First-principles data

When iron distannide (space group Fddd, #70) (spins alternating (010) planes) is calculated with DFT (PBEsol), the net magnetic moment μ is 0.00 μB per atom.